First-principles data

| Compound | System | Functional | Remark | Result |
|---|---|---|---|---|
| gaseous Rh(iPr-amd)(CO)2⁺ | doublet, cation of: dicarbonyl(N,N'-diisopropylacetamidinato)rhodium | ωB97X-D3(BJ) | - | Hirshfeld charge of the rhodium atom 0.25 e; Hirshfeld charge on the N,N'-diisopropylacetamidinato ligand 0.60 e; Hirshfeld charge q(CO) of each carbonyl ligand 0.07 e; integrated spin density on the Rh atom (Hirshfeld partitioning) 0.13; Hirshfeld spin population on the N,N'-diisopropylacetamidinato ligand 0.86; Hirshfeld spin density on each carbonyl ligand 0.00 |
| gaseous RhCp(PH3) | name: (cyclopentadienyl)(phosphine)rhodium | ωB97X-D3(BJ) | a ground state's spin is unsure | Hirshfeld charge of the rhodium atom 0.12 e; Hirshfeld (stockholder) charge of coordinated cyclopentadienyl -0.20 e; net Hirshfeld charge of the phosphine fragment 0.07 e; integrated spin density on the Rh atom (Hirshfeld partitioning) 1.51; cyclopentadienyl ligand spin population from Hirshfeld analysis 0.38; Hirshfeld spin population on the PH₃ ligand 0.11 |
| gaseous RhF(OH) | name: fluoro(hydroxo)rhodium | ωB97X-D3(BJ) | - | Hirshfeld charge of the rhodium atom 0.55 e; Hirshfeld charge of the fluorine atom -0.34 e; net Hirshfeld charge of the hydroxide ligand -0.22 e; integrated spin density on the Rh atom (Hirshfeld partitioning) 2.44; integrated spin density on the F atom (Hirshfeld partitioning) 0.22; OH ligand Hirshfeld spin population 0.34 |
| gaseous RhCp(CO) | name: carbonyl(cyclopentadienyl)rhodium | ωB97X-D3(BJ) | a ground state's spin is unsure | Hirshfeld charge of the rhodium atom 0.22 e; Hirshfeld (stockholder) charge of coordinated cyclopentadienyl -0.10 e; carbonyl ligand Hirshfeld charge q(CO) -0.12 e |
| gaseous RhF2(NH2) | name: amidodifluororhodium | ωB97X-D3(BJ) | a ground state's spin is unsure | Hirshfeld charge of the rhodium atom 0.61 e; per-atom F Hirshfeld charge -0.35 e; Hirshfeld charge of the amido ligand 0.09 e; integrated spin density on the Rh atom (Hirshfeld partitioning) 1.31; Hirshfeld Nα − Nβ for each F atom 0.10; Hirshfeld spin population of the amido group 0.50 |
| gaseous RhCl2⁺ | quintet, cation of: rhodium dichloride | ωB97X-D3(BJ) | a ground state's spin is unsure | Hirshfeld charge of the rhodium atom 0.86 e; per-atom Cl Hirshfeld charge 0.07 e; integrated spin density on the Rh atom (Hirshfeld partitioning) 2.75; Hirshfeld Nα − Nβ for each Cl atom 0.62 |
| gaseous RhI⁺ | quartet, cation of: rhodium monoiodide | ωB97X-D3(BJ) | a ground state's spin is unsure | Hirshfeld charge of the rhodium atom 0.69 e; Hirshfeld charge of the iodine atom 0.30 e; integrated spin density on the Rh atom (Hirshfeld partitioning) 2.14; integrated spin density on the I atom (Hirshfeld partitioning) 0.86 |
| gaseous Rh(hfac)(CO)2 | name: dicarbonyl(hexafluoroacetylacetonato)rhodium | ωB97X-D3(BJ) | - | Hirshfeld charge of the rhodium atom 0.25 e; Hirshfeld charge on the hexafluoroacetylacetonato ligand -0.31 e; Hirshfeld charge q(CO) of each carbonyl ligand 0.03 e |
| gaseous RhCl(OH)⁻ | triplet, anion of: chloro(hydroxo)rhodium | ωB97X-D3(BJ) | - | Hirshfeld charge of the rhodium atom -0.06 e; Hirshfeld charge of the chlorine atom -0.51 e; net Hirshfeld charge of the hydroxide ligand -0.43 e; integrated spin density on the Rh atom (Hirshfeld partitioning) 1.78; integrated spin density on the Cl atom (Hirshfeld partitioning) 0.09; OH ligand Hirshfeld spin population 0.13 |
| gaseous Rh(OAc) | name: (acetato)rhodium | ωB97X-D3(BJ) | - | Hirshfeld charge of the rhodium atom 0.41 e; Hirshfeld charge on the acetato ligand -0.41 e; integrated spin density on the Rh atom (Hirshfeld partitioning) 1.86; Hirshfeld spin population on the acetato ligand 0.14 |
| gaseous RhCl(CO) | name: carbonylchlororhodium | ωB97X-D3(BJ) | a ground state's spin is unsure | Hirshfeld charge of the rhodium atom 0.42 e; Hirshfeld charge of the chlorine atom -0.40 e; carbonyl ligand Hirshfeld charge q(CO) -0.03 e; integrated spin density on the Rh atom (Hirshfeld partitioning) 1.94; integrated spin density on the Cl atom (Hirshfeld partitioning) 0.04; unpaired spin population on the carbon monoxide ligand from Hirshfeld analysis 0.02 |
| gaseous RhOI2 | name: diiodooxorhodium | ωB97X-D3(BJ) | - | Hirshfeld charge of the rhodium atom 0.40 e; Hirshfeld charge of the oxygen atom -0.21 e; per-atom I Hirshfeld charge -0.10 e; integrated spin density on the Rh atom (Hirshfeld partitioning) 0.56; integrated spin density on the O atom (Hirshfeld partitioning) 0.45; Hirshfeld Nα − Nβ for each I atom -0.01 |
| gaseous RhI4⁺ | triplet, rearranged, cation of: rhodium tetraiodide | ωB97X-D3(BJ) | a ground state's spin is unsure | Hirshfeld charge of the rhodium atom 0.18 e; Hirshfeld q_min(I) 0.13 e; maximum Hirshfeld atomic charge q_max(I) 0.28 e; integrated spin density on the Rh atom (Hirshfeld partitioning) 1.14; lowest Hirshfeld spin population on a single I atom 0.04; most positive spin population of an individual iodine atom from Hirshfeld analysis 0.38 |
| gaseous Rh(CO)(PF3)⁻ | singlet, anion of: carbonyl(trifluorophosphine)rhodium | ωB97X-D3(BJ) | - | Hirshfeld charge of the rhodium atom -0.19 e; carbonyl ligand Hirshfeld charge q(CO) -0.36 e; net Hirshfeld charge of the PF3 fragment -0.44 e |
| gaseous Rh(allyl)3⁻ | doublet, rearranged, anion of: tris(allyl)rhodium | ωB97X-D3(BJ) | - | Hirshfeld charge of the rhodium atom 0.33 e; integrated spin density on the Rh atom (Hirshfeld partitioning) 0.59 |
| gaseous RhMeCl | name: chloro(methyl)rhodium | ωB97X-D3(BJ) | - | Hirshfeld charge of the rhodium atom 0.40 e; Hirshfeld charge of the methyl ligand -0.09 e; Hirshfeld charge of the chlorine atom -0.31 e; integrated spin density on the Rh atom (Hirshfeld partitioning) 0.98; spin population on the CH₃ ligand from Hirshfeld analysis -0.01; integrated spin density on the Cl atom (Hirshfeld partitioning) 0.02 |